[r2SCAN+rVV10] a free-standing (010) film of 6 cation layers cut from polar orthorhombic (Pca21) Hf0.5Zr0.5O2, polar axis c, Hf and Zr in alternate planes, 2×1 cell, bare, doped with 1 La for Hf and 1 interstitial H per 53 Å² cell, dopants in the outermost cation layer (remark: this method missed its lab check; the doped film is only metastable with the dopants in the middle; includes a lasting rearrangement of the host with the dopants in the middle): segregation energy E_seg relative to the centre of the film (negative if favourable) = -1.788 eV per La